Simulation summary

HfPdCuAl (space group P-6m2) by r2SCAN meta-GGA -> ε2^inter(3 eV) 12, ε2^inter(5 eV) 9.4
K2BaSrCl6 (space group P2_1/c) by r²SCAN+rVV10 -> potassium 3p occupation number per atom 6.0, occupied K 3p band center relative to the valence band maximum -11.00 eV, barium 5p occupation number per atom 6.0, occupied Ba 5p band center relative to the valence band maximum -10.04 eV, chlorine 3p occupation number per atom 5.8, occupied Cl 3p band center relative to the valence band maximum -0.67 eV
CrZr6I12 (space group R-3) by r²SCAN+rVV10 -> hull distance 1 meV/atom, cohesive energy 4.00 eV atom⁻¹, ρ 5.46 g cm⁻³, energy of formation including the spin-orbit interaction -0.977 eV atom⁻¹
C7H14CuN4S2 (space group P2_1) by r²SCAN+rVV10 -> magnetization M 0.0 μB/atom